## B2 RuV (No. 221), Mg replacing vanadium, 1 out of 16
DFT-r2SCAN results
remark: doubtful
density of states within about 0.4 eV of the Fermi level: 1.295 states/eV per atom

## CdMgSeTe (No. 9)
DFT-HSE06 results
formation energy: -0.95 eV/atom

## AlIn4P4Sb (No. 8), (11-20) surface plane, 6.3 Å slab
DFT-r2SCAN results
surface energy: 0.64 J/m2

## Ba2Li2S5Zr (No. 12), (010) surface plane, 4.0 Å slab
DFT-HSE06 results
mean distance to the nearest neighbour: 2.469 Å
distance between the film's outermost nuclei: 3.576 Å
shortest distance between two atoms: 2.252 Å

## Hf2NbCr2C5 (R3m), neutral Nb vacancy, 40-atom cell
DFT-r2SCAN results
density of states within about 0.4 eV of the Fermi level: 0.314 states/eV per atom
spin polarisation near the Fermi level: 23.09 %
largest spin moment on one atom: 2.104 μB

## Ge3NiPt2TiZr2 (No. 44)
DFT-PBEsol results
electron effective mass: 0.98 m_e

## AuAg4Zn4 (I4/mmm), (110) surface, 6.2 Å film
DFT-PBEsol results
density of states within about 0.2 eV of the Fermi level: 0.356 states/eV per atom

## VTa3NbC5 (R3m)
N12 results
density of states within about 0.4 eV of the Fermi level: 0.398 states/eV per atom

## NZr3 (No. 167), neutral B interstitial, N-rich environment, 32 atoms per supercell
DFT (LDA) results
remark: doubtful: it includes the strain energy of another functional's geometry
formation energy: -0.82 eV

## CrO8SbSc2 (No. 65)
r2SCAN+rVV10 results
largest spin moment on one atom: 1.051 μB

## Al2P2Sr (No. 194), neutral Al interstitial, pure-element reservoirs, 40-atom supercell
AM05 results
remark: doubtful: it includes the strain energy of another functional's geometry
formation energy: 1.43 eV

## GaPdRuZn (No. 216)
DFT-PBEsol results
bulk modulus: 199 GPa